First-principles data

When HfAs [Cmcm, No. 63] is calculated with PET-MAD-S 1.6 (machine-learned potential), the V/N is 19.3 A^3/atom.

We ran r2SCAN+D3(BJ)-ATM on CuV2F12 [P-1, No. 2] (remark: doubtful: it includes the strain energy of another functional's geometry) and found that its ΔHf is -2.72 eV per atom.